r2SCAN molecular dynamics gives the recoil ejection of AlF from the surface of (100)-oriented aluminum with 0.8 × 10¹⁴ fluorine atoms/cm² added to its bare surface (kick along the outward normal to the group AlF as a whole with ligands that it shared with its neighbours, which has 8 Al-Al and 1 F-Al bonds to the surface and whose Al lies 1.16 Å below the highest atom, 1.27 nm² cell at 0 K) (remark: this method missed its lab check on differences between elements' cohesive energies; the threshold for a recoil of one of its atoms alone could be quite different) a threshold recoil energy of 3.11 eV and a ratio of threshold recoil energy to frozen-atom removal energy of 1.10.

r2SCAN molecular dynamics predicts that the recoil ejection of HfCl4 from the surface of initially bare amorphous HfO2, then modified (O replaced by 2 Cl: 2.5 per nm²) (kick along the outward normal to the group HfCl4 as a whole with ligands that it shared with its neighbours, which has 2 Hf-O and 4 Cl-Hf bonds to the surface and whose Hf lies 2.38 Å below the highest atom, 1.19 nm² cell at 0 K) (remark: not checked against measurements; may be off, as the trajectory didn't conserve energy well; a learned potential made the glass; the threshold for a recoil of one of its atoms alone could be quite different) has a threshold recoil energy of 12.3 eV and a ratio of threshold recoil energy to frozen-atom removal energy of 0.87.